gaseous Nb(NMe2)4 (name: tetrakis(dimethylamido)niobium) was studied in ωB97X-D3(BJ), where its zero-point energy equals 8.923 eV. gaseous RuCl3⁻ (quintet, anion of: ruthenium trichloride) was studied in ωB97X-D3(BJ), where its zero-point energy equals 0.071 eV. Within ωB97X-D3(BJ), gaseous Bi(NH2)2⁺ (singlet, cation of: diamidobismuth) is found to have a zero-point energy of 1.387 eV, a lowest harmonic wavenumber of 213 cm-1 and a highest harmonic wavenumber of 3690 cm-1. gaseous SiF2(NMe2) (name: (dimethylamido)difluorosilicon) was studied in ωB97X-D3(BJ), where its zero-point energy equals 2.426 eV.